{"compound": "hydrogenated amorphous silicon carbonitride (SiCN:H) with 21% H (modelled as Si46N32C26H28)", "system": "reaction Si-H + NH3 → Si-NH2 + H2 of one molecule with one Si-H bond, at one 1.49 Å bond picked as typical, with the attacked Si bonded to 1 H, 1 N and 2 C, and the leaving H to 1 Si, before the molecule comes", "method": "r2SCAN+rVV10", "remark": "the glass is a bond-switching model", "Bader charge on Si at the site of attack [e]": 2.78, "net atomic charge of the leaving H from Bader analysis [e]": -0.68}
{"compound": "tetragonal (P42/nmc) Hf0.5Zr0.5O2 with Er on 6.25% of the cation sites and compensating vacancies on 1.56% of the O sites", "system": "clamped to the polar phase's (111) plane at 0% biaxial strain, in its own lowest orientation, one quasi-random Hf15Zr15Er2O63 cell", "method": "r2SCAN+rVV10", "volume per cation site [Å3]": 33.44, "(σ_xx + σ_yy)/2 with z along the plane normal, tensile positive [GPa]": 0.3}
{"compound": "amorphous InGaZnO4 with a low mass density of 5.24 g cm⁻³", "system": "O atom (neighbours Ga at 1.86 Å (which has 4 O), In at 2.19 Å (5 O), In at 2.33 Å (5 O), In at 2.36 Å (5 O)), non-defective cell, melt-quench realization 5", "method": "HSE06 ΔSCF on r2SCAN geometries", "remark": "not checked against measurements; a learned potential made the glass", "O 1s binding energy relative to the average for oxygen in the defect-free film [eV]": -0.04}
{"compound": "H-transfer step from adsorbed C2H5 to the Ir(211) surface, C2H5* → CH3CH* + H*", "method": "RPBE//rev-vdW-DF2", "E_a from the adsorbed reactant [eV]": 0.12}